DFT results

1. ordered CaMg0.5Zn1.5 (R-3m): r2SCAN meta-GGA calculated band gap 0.00 eV
2. Hf3Mo (Immm): LDA (VWN) calculated band gap 0.00 eV
3. intermetallic MnNi3 (R-3m): r2SCAN meta-GGA density of states within about 0.4 eV of the Fermi energy 0.630 states/eV per atom, spin polarisation in the vicinity of the Fermi level -27.54 %, maximum spin magnetic moment on a single atom 3.610 μB [experiment: MnNi3 (Pm-3m): ordered moment = 3.18 μB (for Mn, ordered alloy, average Mn moment)]
4. intermetallic MgPt2Ni (Cmmm): HSE06 hybrid DFT formation energy from the elements -0.66 eV/atom